Calculated properties

When anion-doped polar o-Hf₀.₅Zr₀.₅O₂ with 3.12% of the anion sites occupied by N and 1.56% of the O sites vacant as charge compensation (film orientation (001), biaxial strain -2%, one Hf₁₆Zr₁₆O₆₁N₂ SQS, switching path: uniform, polar ↔ spacer layer swap) is calculated with DFT (LDA) (remark: not checked against measurements), the energy barrier to polarisation reversal, ΔE_b is 65.3 meV per formula unit, the energy difference between the reversed and initial states at fixed dopant positions is 41.9 meV per formula unit and the c-axis spontaneous polarization, half the polarization change on switching is 58.9 μC/cm2. We ran HSE06 on r²SCAN+rVV10 geometries on Mg- and Nb-codoped o-ZrO₂ (Pca2₁), Mg at 3.12% and Nb at 6.25% of the cation sublattice (cell relaxed to zero stress, single Zr₂₉Nb₂MgO₆₄ SQS, lowest-energy polarization inversion path found with no imposed uniformity, 32 f.u.) (remark: not checked against measurements) and found that its energy barrier to polarisation reversal, ΔE_b is 28.7 meV per formula unit. We ran HSE06 on r²SCAN+rVV10 geometries on lanthanum-doped ZrO₂ in the polar Pca2_1 phase, La on 6.25% of cation sites with compensating V_O on 1.56% of O sites (film orientation (001), biaxial strain 0%, one Zr₃₀La₂O₆₃ SQS, switching path: uniform, polar ↔ spacer layer swap) (remark: not checked against measurements) and found that its energy barrier to polarisation reversal, ΔE_b is 30.4 meV per formula unit. When magnesium-doped ZrO₂ in the polar Pca2_1 phase, Mg on 6.25% of cation sites with compensating V_O on 3.12% of O sites (film orientation (001), biaxial strain +2%, one Zr₃₀Mg₂O₆₂ SQS, switching path: uniform, polar ↔ spacer layer swap) is calculated with HSE06 on r²SCAN+rVV10 geometries (remark: not checked against measurements; the path passes a structure below both polar states), the energy barrier to polarisation reversal, ΔE_b is 18.5 meV per formula unit. We ran DFT (LDA) on polar orthorhombic (Pca21) Hf0.5Zr0.5O2 with Ca on 6.25% of the cation sites and compensating vacancies on 3.12% of the O sites ((111) film at -2% biaxial strain, one quasi-random Hf15Zr15Ca2O62 cell, lowest unconstrained path found for polarization reversal in 32 formula units) (remark: not checked against measurements) and found that its energy barrier to polarisation reversal, ΔE_b is 27.4 meV per formula unit. When scandium-doped Hf₀.₇₅Zr₀.₂₅O₂ in the polar Pca2_1 phase, Sc on 12.5% of cation sites with compensating V_O on 3.12% of O sites (stress-free, single Hf₂₁Zr₇Sc₄O₆₂ special quasirandom structure, collective polarization reversal through the nonpolar tetragonal intermediate) is calculated with r²SCAN+rVV10 (remark: not checked against measurements), the energy barrier to polarisation reversal, ΔE_b is 27.6 meV per formula unit, the energy difference between the reversed and initial states at fixed dopant positions is 6.5 meV per formula unit and the c-axis spontaneous polarization, half the polarization change on switching is 42.3 μC/cm2. We ran DFT (r2SCAN) on ZnO (wurtzite), Be content 25% of cation sites ((0001) thin film, 0% epitaxial strain, one Zn₃₆Be₁₂O₄₈ SQS supercell, lowest unconstrained path found for ferroelectric switching of 48 f.u.) (remark: not checked against measurements) and found that its energy barrier to polarisation reversal, ΔE_b is 46.4 meV per formula unit. We ran DFT-PBEsol on cation–anion codoped Pca2₁ ZrO₂ (Ta on 6.25% of cation sites, N on 3.12% of anion sites) (cell relaxed to zero stress, single Zr₃₀Ta₂O₆₂N₂ SQS, lowest-energy polarization inversion path found with no imposed uniformity, 32 f.u.) (remark: not checked against measurements) and found that its energy barrier to polarisation reversal, ΔE_b is 41.8 meV per formula unit. When polar orthorhombic (Pca21) ZrO2 with Mg on 3.12% of the cation sites and W on 3.12% of the cation sites (stress-free, one quasi-random Zr30MgWO64 cell, uniform polarization reversal through the tetragonal structure) is calculated with HSE06 on r²SCAN+rVV10 geometries (remark: not checked against measurements), the energy barrier to polarisation reversal, ΔE_b is 35.2 meV per formula unit. We ran DFT (LDA) on cation–anion codoped Pca2₁ Hf₀.₅Zr₀.₅O₂ (Al on 6.25% of cation sites, Cl on 3.12% of anion sites) (cell relaxed to zero stress, single Hf₁₅Zr₁₅Al₂O₆₂Cl₂ SQS, lowest-energy polarization inversion path found with no imposed uniformity, 32 f.u.) (remark: not checked against measurements) and found that its energy barrier to polarisation reversal, ΔE_b is 33.8 meV per formula unit. When orthorhombic Pca2₁ Hf₀.₅Zr₀.₅O₂ (film orientation (011), biaxial strain -2%, one Hf₁₆Zr₁₆O₆₄ SQS, switching path: uniform, polar ↔ spacer layer swap) is calculated with DFT (r2SCAN) (remark: not checked against measurements), the energy barrier to polarisation reversal, ΔE_b is 52.3 meV per formula unit and the c-axis spontaneous polarization, half the polarization change on switching is 56.0 μC/cm2. When ZnO (wurtzite), Cd content 8.33% of cation sites ((0001) thin film, +2% epitaxial strain, one Zn₄₄Cd₄O₄₈ SQS supercell, lowest unconstrained path found for ferroelectric switching of 48 f.u.) is calculated with DFT-PBEsol (remark: not checked against measurements), the energy barrier to polarisation reversal, ΔE_b is 49.5 meV per formula unit. When Mg- and W-codoped o-HfO₂ (Pca2₁), Mg at 3.12% and W at 3.12% of the cation sublattice (cell relaxed to zero stress, single Hf₃₀MgWO₆₄ SQS, lowest-energy polarization inversion path found with no imposed uniformity, 32 f.u.) is calculated with r²SCAN+rVV10 (remark: not checked against measurements), the energy barrier to polarisation reversal, ΔE_b is 56.9 meV per formula unit. When polar orthorhombic (Pca21) Hf0.5Zr0.5O2 with La on 6.25% of the cation sites and H on 3.12% of the anion sites (stress-free, one quasi-random Hf15Zr15La2O62H2 cell, uniform polarization reversal with the polar and spacer layers swapping roles) is calculated with r²SCAN+rVV10 (remark: not checked against measurements; the band's highest image may be no saddle; another path to the same state is lower), the energy barrier to polarisation reversal, ΔE_b is 93.7 meV per formula unit. When polar orthorhombic (Pca21) Hf0.5Zr0.5O2 with uncompensated vacancies on 1.56% of the O sites ((001) film at +2% biaxial strain, one quasi-random Hf16Zr16O63 cell, uniform polarization reversal with oxygen crossing the cation planes, through Pbcm) is calculated with DFT (LDA) (remark: not checked against measurements), the energy barrier to polarisation reversal, ΔE_b is 123.6 meV per formula unit, the energy difference between the reversed and initial states at fixed dopant positions is -0.2 meV per formula unit and the c-axis spontaneous polarization, half the polarization change on switching is 66.5 μC/cm2. When lanthanum-doped HfO₂ in the polar Pca2_1 phase, La on 6.25% of cation sites with compensating V_O on 1.56% of O sites (Hf₃₀La₂O₆₃ SQS (one configuration), (001) film strained biaxially by 0%, collective polarization reversal, o-t-o path) is calculated with r²SCAN+rVV10 (remark: not checked against measurements; the tetragonal structure is distorted), the energy barrier to polarisation reversal, ΔE_b is 71.7 meV per formula unit, the energy difference between the reversed and initial states at fixed dopant positions is 47.0 meV per formula unit and the c-axis spontaneous polarization, half the polarization change on switching is 47.6 μC/cm2.